DFT results

Q: What does HSE06 on r²SCAN geometries give for an In atom (bonded to 6 O; 2.60 Å from the defect) at an O vacancy holding two H (charge +2; as one H on metal and a hydroxyl; the missing O was bonded to 2 Ga and 2 Zn; nearest metals Ga at 1.8 Å, Ga at 1.9 Å, Zn at 2.6 Å, Zn at 3.4 Å and Zn at 3.6 Å) in amorphous InGaZnO4 of low density (5.24 g/cm³) (remark: such values missed their lab check, which had only other elements; a learned potential made the glass; includes a lasting rearrangement of the glass)?
A: The C_Q(¹¹⁵In) is -179 MHz.